DFT results

At the DFT (r2SCAN) level, a gallium-for-indium substitution (Ga_In) in rhombohedral Sc3Ni8In intermetallic (R3m) (substitution level 1/4) shows a ΔE_sub of -0.11 eV.
According to hybrid DFT (HSE06), a boron-for-nitrogen substitution (B_N) in trigonal Hf3Zr3C4N2 (P-3m1) (substitution level 1/6) has a ΔE_sub of 2.84 eV.